| formula | symmetry | case | theory | remark | formation energy with Fermi level in mid gap [eV] |
|---|---|---|---|---|---|
| scandium(III) sulfide | P-1 | chlorine dopant on a sulfur site, site 2i at 0.35 0.22 0.38, in the growth that favours it most | r2SCAN with HSE06 band edges | - | -0.26 |
| IrSbS | Pbca | Cl on S's site, in the growth that favours it most | r2SCAN with HSE06 band edges | further charges may be stable | 1.14 |
| Sc4SeS5 | C2/m | N on S's site, site 4i at 0.34 0 0.67, in the growth that favours it most | r2SCAN with HSE06 band edges | - | 1.85 |
| N3 Sc2 Y1 | P-3m1 | magnesium dopant on a scandium site, in the growth that favours it most | r2SCAN with HSE06 band edges | - | 0.98 |
| F4 In1 Sc1 | C2/c | fluorine vacancy, site 8f at 0.11 0.1 0.94, in the growth that favours it most | r2SCAN with HSE06 band edges | further charges may be stable | 1.81 |
| Cu2 Hg1 S1 Si1 Te3 | Cm | phosphorus dopant on a silicon site, in the growth that favours it most | r2SCAN+rVV10 with HSE06 band edges | - | 1.41 |
| As4 Cd1 Mg1 Sn2 | I-4 | aluminum dopant on a tin site, site 2b at 0 0 0.5, in the growth that favours it most | r2SCAN+rVV10 with HSE06 band edges | - | 0.52 |
| silicon-I | - | fluorine on a lattice site, in the growth that favours it most | r2SCAN with HSE06 band edges | - | 3.97 |
| Ga3 In1 N4 | P3m1 | nitrogen vacancy, site 1b at 1/3 2/3 0.92, in equilibrium with the phases into which the crystal would decompose | r2SCAN with HSE06 band edges | further charges may be stable | -0.18 |
| Ba1 Ge1 O6 Te1 | P312 | native tellurium interstitial, in the growth that favours it most | r2SCAN with HSE06 band edges | - | 3.63 |
| Al1 Ga1 N2 | I-42d | gallium vacancy, in the growth that favours it most | r2SCAN with HSE06 band edges | - | 7.30 |
| platinum disulfide | R-3m | platinum vacancy, in the growth that favours it most | r2SCAN+rVV10 with HSE06 band edges | - | 2.86 |
| Ba1 Bi2 Mg2 | P-3m1 | bismuth vacancy, in the growth that favours it most | r2SCAN+rVV10 with HSE06 band edges | further charges may be stable | 1.64 |
| Sr2DyNbO6 | P21/c | Li on Sr's site, in the growth that favours it most | r2SCAN with HSE06 band edges | - | 0.75 |
| DyAl3Cl12 | P3112 | Zr on Dy's site, in the growth that favours it most | r2SCAN+rVV10 with HSE06 band edges | - | 0.53 |
| Ba1 O9 Te4 | C2/c | interstitial hydrogen, in the growth that favours it most | r2SCAN with HSE06 band edges | - | 0.83 |